Calculated properties

At the r2SCAN+U, with Tm³⁺ and U = 5 eV level, Tm3ScS6 (space group No. 206) (U: 5, valence: 3) shows an uppermost filled 4f level position calculated with r2SCAN + Hubbard U of -4.3 eV and a lowest-lying empty 4f level position calculated with r2SCAN + Hubbard U of 2.0 eV.